Calculated properties

[ωB97X-V] gas-phase transition state of WBr5 + SiH3N(CH3)2 -> W(N(CH3)2)Br4 + SiH3Br (ligand exchange), doublet PES: W-Br distance (breaking bond) = 2.66 Å, W-Br Mayer bond order (breaking bond) = 0.59, Si-N distance (breaking bond) = 2.11 Å, Si-N Mayer bond order (breaking bond) = 0.54, W-N distance (forming bond) = 2.17 Å, W-N Mayer bond order (forming bond) = 0.64